Simulation summary

Formula, Space group, System, Functional, Result
CaRh2O4, Fd-3m, under uniaxial strain of +1.5% in the [111] direction, GGA-PBE, "energy relative to the unstrained cell 1.352 meV/atom; uniaxial stress, positive in tension 2.317 GPa"
ordered K0.5Li0.5HO, Pm, -3% biaxial (100) strain at constant perpendicular cell length, GGA-PBE, "energy relative to the unstrained cell 5.120 meV/atom; mean in-plane stress, positive in tension -1.759 GPa"
ordered Sn0.2Si0.3Ge0.5, I-4m2, (100)-plane biaxial strain: +1.5%, MACE-MPA-0 (machine-learned potential), "energy relative to the unstrained cell 3.769 meV/atom; mean in-plane stress, positive in tension 1.617 GPa"
SrMnTiSe4, Imma, (001)-plane biaxial strain: -1.5%, PET-OMat-S (machine-learned potential), "energy relative to the unstrained cell 2.516 meV/atom; mean in-plane stress, positive in tension -1.002 GPa"
tetragonal InTe, -, shear strain of +4.5% between the [100] and [001] directions, PET-OMAD-S (machine-learned potential), energy relative to the unstrained cell 2.807 meV/atom; shear stress 0.633 GPa
BaCd2P2, P-3m1, -2.4% biaxial strain in the (0001) plane, CHGNet 0.3.0 (machine-learned potential), "energy relative to the unstrained cell 5.447 meV/atom; mean in-plane stress, positive in tension -1.532 GPa"
W3MoSe4Te4, Cm, +1.6% biaxial strain in the (100) plane, MACE-MPA-0+D3(BJ) (machine-learned potential), "energy relative to the unstrained cell 5.737 meV/atom; mean in-plane stress, positive in tension 2.113 GPa"
SnSi2O6, C222, (100)-plane biaxial strain: +1.5%, rigid-ion Morse (force field), "energy relative to the unstrained cell 3.612 meV/atom; mean in-plane stress, positive in tension 2.307 GPa"
NbMoS3, P21/m, +1.5% shear strain between [001] and [010], PET-OMAD-S (machine-learned potential), energy relative to the unstrained cell 0.538 meV/atom; shear stress 0.732 GPa
19H-SiC, P3m1, +1.5% biaxial strain in the (0001) plane, non-SCC DFTB (tight binding), "energy relative to the unstrained cell 7.202 meV/atom; mean in-plane stress, positive in tension 6.826 GPa"
berlinite (AlPO4), P3221, "uniaxial strain ∥ [11-20]: -4.5%, transverse dimensions constant", PET-OMat-S (machine-learned potential), "energy relative to the unstrained cell 6.157 meV/atom; uniaxial stress, positive in tension -3.157 GPa"
Sn3N4, P31c, +2.4% uniaxial strain along [1-100], GGA-PBEsol, "energy relative to the unstrained cell 3.728 meV/atom; uniaxial stress, positive in tension 2.996 GPa"
Mn6PtNiN2, P4/mmm, (001)-plane biaxial strain: -1.2%, PET-OMat-S (machine-learned potential), "energy relative to the unstrained cell 2.183 meV/atom; mean in-plane stress, positive in tension -2.623 GPa"
YScN2, P4/mmm, under uniaxial strain of -1.5% in the [100] direction, GGA-PBEsol, "energy relative to the unstrained cell 3.214 meV/atom; uniaxial stress, positive in tension -5.218 GPa"
In2GaSb3, Cc, (010)-plane biaxial strain: -1%, PET-OMat-S+D3(BJ) (machine-learned potential), "energy relative to the unstrained cell 1.723 meV/atom; mean in-plane stress, positive in tension -0.842 GPa"
SnGe2N4, Pm, under uniaxial strain of -2.25% in the [100] direction, MACE-MPA-0 (machine-learned potential), "energy relative to the unstrained cell 2.181 meV/atom; uniaxial stress, positive in tension -2.099 GPa"